{"compound": "Dy2O3", "space_group": "Ia-3", "system": "Zr on Dy's site, site 8a at 0 0 0, in the growth that favours it most", "method": "r2SCAN with HSE06 band edges", "remark": "further charges may be stable", "formation energy at the VBM for charge state 0 [eV]": 0.38}
{"compound": "Pb(001)/BaO-ended BaTiO₃(001) interface", "method": "r2SCAN+rVV10", "interface spacing [Å]": 3.53}
{"compound": "TiVSb", "space_group": "Pmmn, no. 59", "method": "r2SCAN with spin–orbit coupling", "magnetic anisotropy energy density [MJ/m³]": 0.26, "magnetic anisotropy energy (MAE) [meV per magnetic atom]": 0.088}
{"compound": "Y₆IO₁₂", "space_group": "R3̄, no. 148", "method": "r²SCAN", "4d-projected electron count per Y site in the occupied bands": 1.2, "occupied Y 4d band center relative to the valence band maximum [eV]": -3.76, "5p-projected electron count per I site in the occupied bands": 1.8, "occupied I 5p band center relative to the valence band maximum [eV]": -7.41, "2p-projected electron count per O site in the occupied bands": 4.9, "occupied O 2p band center relative to the valence band maximum [eV]": -3.36}
{"compound": "alpha-trimagnesium dinitride", "system": "O_N, 24d site (0.28, 0, 0.25), growth conditions most favorable to the defect", "method": "r2SCAN with HSE06 band edges", "remark": "further charges may be stable", "formation energy with the Fermi level at midgap [eV]": -0.20}
{"compound": "Na₂IrAgH₆", "space_group": "P3̄m1, no. 164", "method": "r²SCAN", "V_zz at the Ir nucleus [×10²¹ V/m²]": 12.1, "asymmetry parameter of the electric field gradient at Ir": 0.00}
{"compound": "TaMnIrPt", "space_group": "Pmmm, no. 47", "method": "r²SCAN", "V_zz at the Ir nucleus [×10²¹ V/m²]": -2.87, "asymmetry parameter of the electric field gradient at Ir": 0.43, "Ir quadrupolar coupling magnitude [MHz]": 56.5, "highest nuclear quadrupole resonance frequency of iridium [MHz]": 29.1}
{"compound": "CaRuIrGa₂", "space_group": "P4/nmm, no. 129", "method": "r2SCAN with spin–orbit coupling", "μ_orb of Ru (spins ∥ c) [μ_B]": 0.103, "Ru orbital moment for magnetization along the a axis [μ_B]": 0.065}
{"compound": "a-Al₀.₈Si₀.₂N₁.₀₇ deposited on WSe₂ monolayer", "method": "r2SCAN with hybrid band edges", "remark": "a learned potential made the glass; this method failed its lab check", "CBM of Al₀.₈Si₀.₂N₁.₀₇ relative to WSe₂ [eV]": 1.448}
{"compound": "La2Mg4FePt", "space_group": "Amm2", "method": "r²SCAN", "V_zz at the Pt nucleus [×10²¹ V/m²]": 31.0, "asymmetry parameter of the electric field gradient at Pt": 0.41}
{"compound": "Al₂CrS₄", "space_group": "I4̄, no. 82", "method": "r²SCAN", "Al c-axis RMS displacement at 298 K [Å]": 0.106, "square root of the mean-square displacement (MSD) of Al along an axis normal to c at 298 K [Å]": 0.101, "Cr c-axis RMS displacement at 298 K [Å]": 0.174, "square root of the mean-square displacement (MSD) of Cr along an axis normal to c at 298 K [Å]": 0.098, "S c-axis RMS displacement at 298 K [Å]": 0.119, "square root of the mean-square displacement (MSD) of S along an axis normal to c at 298 K [Å]": 0.105}
{"compound": "Sc₅Pt", "space_group": "C2/m, no. 12", "method": "r²SCAN", "V_zz at the Pt nucleus [×10²¹ V/m²]": -16.2, "asymmetry parameter of the electric field gradient at Pt": 0.54}
{"compound": "Y2Ni3IrGe4", "space_group": "P-4m2", "method": "r²SCAN", "V_zz at the Y nucleus [×10²¹ V/m²]": 1.11, "V_zz at the Ir nucleus [×10²¹ V/m²]": -8.21, "asymmetry parameter of the electric field gradient at Ir": 0.00, "Ir quadrupolar coupling magnitude [MHz]": 162, "highest nuclear quadrupole resonance frequency of iridium [MHz]": 81.0}
{"compound": "BaPtZn₂Sn", "space_group": "I4mm, no. 107", "method": "r²SCAN", "V_zz at the Pt nucleus [×10²¹ V/m²]": -4.61, "asymmetry parameter of the electric field gradient at Pt": 0.00}
{"compound": "rhombohedral Bi2Te3", "space_group": "R-3m", "system": "holes", "method": "r2SCAN with spin–orbit coupling", "remark": "The undoped crystal's own electrons and holes change the coefficient by 10 μV/K or more up to 10¹⁹ per cm³ at 300 K, up to 10²⁰ at 600 K and up to 10²⁰ at 900 K, and the second set's often at heavier doping and lower temperature too. Those values hang on the gap, and on giving electrons and holes the same relaxation time. r2SCAN usually makes a gap too narrow. HSE06 gives these bands a gap of 0.09 eV", "peak τ-scaled power factor σS²/τ at 600 K [×10¹⁰ W/(m K² s)]": 39, "peak τ-scaled power factor σS²/τ at 900 K [×10¹⁰ W/(m K² s)]": 89}
{"compound": "Al₂BiP", "space_group": "I4̄2d, no. 122", "method": "r2SCAN and r2SCAN+rVV10", "remark": "signs depend on the cell's orientation", "r41^el [pm/V]": 1.33, "r63^el [pm/V]": 1.33}